Crystal, Theory, Remark, "Formation energy of the neutral defect under Mo-rich conditions, with μ_Pt referenced to fcc Pt [eV]", "Formation energy of the neutral defect under S-rich conditions, with μ_Pt referenced to fcc Pt [eV]"
Pt substitutional at the Mo site of freestanding single-layer 2H-MoS2, rev-vdW-DF2, "a lower bound, as the guest's own compounds aren't counted; not checked against measurements", 5.01, 2.34